DFT results

Within r2SCAN, ThLa<sub>3</sub>As<sub>4</sub> (Cmmm, orthorhombic) (species: O2, start: crystal) is found to have a first-step gravimetric O<sub>2</sub> capacity of 0.7 %.